Simulation summary

orthorhombic Ge4MoTi in #31 by GGA-PBEsol -> power reflection coefficient at 589 nm 48.33 %, n(589 nm) 4.578, imaginary part of the refractive index at 589 nm 2.080, n(193 nm) 1.530, imaginary part of the refractive index at 193 nm 3.054
triclinic C2N5Zr7 in #2, sulfur incorporated on the nitrogen sublattice (site 1 of 3), 1 of 10 replaced by r²SCAN+D3(BJ) (remark: doubtful: it includes the strain energy of another functional's geometry) -> ΔE_sub 1.81 eV
(100) monoclinic As2GaIn5Sb4 surface in #5, 6.7 Å thick by GGA-PBEsol -> conduction band minimum below the vacuum level 4.51 eV
tetragonal AsBaHMg in #129, neutral hydrogen self-interstitial, 32-atom supercell by LDA -> total magnetic moment per cell 0.920 μ_B, maximum spin magnetic moment on a single atom 0.328 μ_B